| compound | symmetry | functional | calculated energy band gap [eV] |
|---|---|---|---|
| LiSnAs | R-3m | r2SCAN+D3(BJ) | 0.0 |